DFT-LDA run on L10 VIr, (101) surface plane, film thickness 17.4 Å (remark: doubtful: it includes the strain energy of another functional's geometry) finished: surface energy = 2.79 J/m2
r2SCAN meta-GGA run on Nb₁₂MoAl₃ (space group Pmmm), neutral Al vacancy (VAl) (site 1 of 2), 32 atoms per supercell, pure elements as reference finished: defect formation energy = 4.34 eV
HSE06 hybrid DFT run on Co5Pd2 (space group C2/m) finished: density of states within about 0.2 eV of the Fermi level = 0.321 states/eV per atom, spin polarisation near the Fermi level = -32.37 %, largest spin moment on one atom = 2.239 μB
HLE17 run on GeAs2Te4 (space group R-3m), Ru substituting for Ge, 1 in 4 finished: computed widest gap near the Fermi level = 0.314 eV, computed gap between filled and empty levels = 0.314 eV
GW (G₀W₀@r2SCAN) run on wurtzite CdSe (space group P6₃mc) finished: computed widest gap near the Fermi level = 1.317 eV, computed gap between filled and empty levels = 1.317 eV; vs observed: band gap = 1.74 eV (hexagonal)
r2SCAN meta-GGA run on Sc₂TiZn₆ (space group P6/mmm), (101̄0) surface plane, film thickness 19.2 Å finished: work function = 4.28 eV
MACE-MPA-0+D3(BJ) (machine-learned potential) run on PbZnTe2 (space group R3m), sheet, 3 layers finished: cleavage energy = 0.33 J/m2
GGA-PBEsol run on wolframite-type ScTaO₄, Cd at the Sc position (CdSc), sublattice concentration 1/4 finished: net spin moment of the cell = 1 μB, largest spin moment on one atom = 0.160 μB
rVV10 run on ordered SnS₁.₅Te₀.₅ (space group P1) finished: density of states within about 0.4 eV of the Fermi level = 0.238 states/eV per atom
PET-OMat-S (machine-learned potential) run on TaNi₃ (space group R3̄m), (0001) surface plane, film thickness 19.2 Å finished: surface energy = 2.10 J/m2
HSE06 hybrid DFT run on RbErO₂ (space group R3̄m) finished: computed band gap = 0.00 eV
GGA-PBEsol run on Cu2InAlS2Se2 (space group C2), As substituting for Se, 1 in 10 finished: computed widest gap near the Fermi level = 0.460 eV, computed gap between filled and empty levels = 0.000 eV
r2SCAN meta-GGA run on Pb3SnSe4 (space group I4/mmm), (100) surface, 9.1 Å film finished: surface energy = 0.24 J/m2
r2SCAN meta-GGA run on Cu₂GeS₂Te (space group Imm2), (100) surface plane, film thickness 7.8 Å finished: computed band gap = 0.53 eV
DFT-LDA run on RhInBi (space group F-43m), Cu substituting for Rh, 1 in 8 (remark: doubtful: it includes the strain energy of another functional's geometry) finished: substitution energy = 0.85 eV
HSE06+D3 run on AlGaS₂F₂ (space group Pm) finished: computed band gap = 5.00 eV